First-principles data

formula  system  method  remark  ¹¹⁵In C_Q [MHz]  EFG asymmetry parameter η
amorphous InGaZnO4 (cooled at 270 K/ps)  In atom (bonded to 4 O; to 6 O without the defect; 3.71 Å from the defect) at interstitial H (charge +1; as a hydroxyl; nearest metals Zn at 2.6 Å, Zn at 2.6 Å, Zn at 2.7 Å, In at 2.9 Å and Ga at 3.1 Å)  r2SCAN meta-GGA  such values missed their lab check, which had only other elements; a learned potential made the glass  245  0.60